First-principles data

One CO2 molecule in densified glassy SiO2 (at one cell's bottleneck, in a ring of 8 Si and 8 O atoms, centred 1.85 Å from the nearest atom of the undisturbed glass, closest contact C to O 2.39 Å, at the transition state) was studied in r²SCAN+rVV10 (remark: the glass is a bond-switching model), where its q_Bader(molecule) equals -0.05 e, its bond length (maximum over the molecule's bonds) equals 1.168 Å, its max. glass-atom displacement equals 0.67 Å and its glass-network distortion energy ΔE_dist equals 1.17 eV.